Within PBEsol, Al substituting for Si (Al_Si) in willemite-II Si3N4 (I-43d, No. 220) (1 in 12) is found to have a M_tot per cell of 1 μB and a maximum atom-resolved spin moment of 0.061 μB.